DFT results

1. Sr4Pt3Ga (space group Pmm2), neutral Sr vacancy (next to 6 Pt), 32-atom cell: DFT-PBEsol D(E) averaged from about 0.4 eV below to about 0.4 eV above EF 0.501 states/eV per atom